First-principles data

B5N3PAs (Imm2), +1.5% shear strain between [001] and [100] by SG4 → strain energy 1.416 meV/atom, σ_shear 3.690 GPa